Simulation summary

clean (100) surface of TiN, reaction 2 C8H17S* → C16H34S* + S* at a full inhibitor layer of 1-octanethiol (bound by OctSH → C8H17S* + ½ H2; 5.6 per nm²), surface cell area 1.78 nm² | transition-state theory on rev-vdW-DF2//r2SCAN+rVV10 (remark: r2SCAN+rVV10 missed its lab check on layers' densities and losses; a higher saddle may lie on the way; other bonds change too; the products may lie far above their lowest places; with estimated vibrations) | log10(k_−1/s⁻¹) for the reverse step at 250 °C 3.4
a-Al2O3 with 7.2 F/nm², reaction HfCl4 → HfCl3* + Cl*, cell footprint 1.11 nm², gas pressure set to 10 Pa | transition-state theory on HSE06-D3(BJ)//r2SCAN+rVV10 (remark: r2SCAN+rVV10 missed its lab check on sticking probabilities; an unconfirmed saddle; one patch of a glass that a learned potential made; the slab has a lower form; with estimated vibrations) | log10(k_−1/s⁻¹) for the reverse step at 250 °C 7.2
clean W(110) surface, reaction C3H4F3S* → C3H4F3* + S* at a full inhibitor layer of CF3C2H4SH (bound by CF3C2H4SH → C3H4SF3* + ½ H2; 6.1 per nm²), surface cell area 1.48 nm² | transition-state theory on optB88-vdW//r2SCAN+rVV10 (remark: r2SCAN+rVV10 missed its lab check on layers' densities and losses; the products may lie far above their lowest places; the top and products are at different molecules of the layer; with estimated vibrations) | log10(k_−1/s⁻¹) for the reverse step at 250 °C 4.4
clean Cu(100) surface, reaction Ru(EtCp)2 → C14H17Ru* + H* (by C-H scission; Ru(EtCp)2 = bis(ethylcyclopentadienyl)ruthenium) at a full inhibitor layer of (dimethylamino)trimethylsilane (bound by SiMe3(NMe2) → SiC5H14N* + ½ H2; 2.0 per nm²), less one molecule per cell,, cell footprint 1.01 nm², gas pressure set to 10 Pa | transition-state theory on optB88-vdW//r2SCAN+rVV10 (remark: not checked against measurements; with estimated vibrations) | log10(k_−1/s⁻¹) for the reverse step at 250 °C 6.8 | lg of the reactive collision probability at the surface at 250 °C -4.5
hydroxylated monoclinic ZrO2(-111), with 4.5 bridging OH per nm², carrying the product of O-H* + MoOF4 → O-MoOF3* + HF, reaction MoOF3* + H2 → MoHOF2* + HF, cell footprint 1.33 nm², gas pressure set to 10 Pa | transition-state theory on optB88-vdW//r2SCAN+rVV10 (remark: not checked against measurements; the saddle may be that of another motion) | log10(k_−1/s⁻¹) for the reverse step at 250 °C 11.4 | lg of the reactive collision probability at the surface at 250 °C -15.1
clean (110) surface of RuO2, reaction HfCl4 → HfCl3* + Cl* at a full inhibitor layer of aniline (bound by aniline → C6H6N* + H*; 1.7 per nm²), cell footprint 1.18 nm², gas pressure set to 10 Pa | transition-state theory on rev-vdW-DF2//r2SCAN+rVV10 (remark: not checked against measurements; an unconfirmed saddle; its electronic state is in doubt; r2SCAN+rVV10's magnetism here may be an artefact; the inhibitors move aside, over an unknown barrier; with estimated vibrations) | log10(k_−1/s⁻¹) for the reverse step at 250 °C 10.9 | log₁₀ of the forward reaction rate per surface site (s⁻¹) at 250 °C, back reaction ignored 4.1
clean Ru(0001) surface, reaction C7H15F3NSi* → CH2* + C6H13F3NSi* at a full inhibitor layer of (dimethylamino)dimethyl(3,3,3-trifluoropropyl)silane (bound by SiMe2(C2H4CF3)(NMe2) → SiC7H15NF3* + ½ H2; 1.9 per nm²), surface cell area 1.57 nm² | transition-state theory on optB88-vdW//r2SCAN+rVV10 (remark: r2SCAN+rVV10 missed its lab check on layers' densities and losses; the products may lie far above their lowest places; with estimated vibrations) | log10(k_−1/s⁻¹) for the reverse step at 250 °C 8.4
bare C54-TiSi2(001), reaction C5H13O2Si* → C3H7* + C2H6O2Si* at a full inhibitor layer of trimethoxy(propyl)silane (bound by Si(nPr)(OMe)3 → SiC5H13O2* + CH3O*; 1.3 per nm²), 1.57 nm² cell | transition-state theory on optB88-vdW//r2SCAN+rVV10 (remark: r2SCAN+rVV10 missed its lab check on layers' densities and losses; other bonds change too; the products may lie far above their lowest places; the slab has a lower form; with estimated vibrations) | log10(k_−1/s⁻¹) for the reverse step at 250 °C 3.3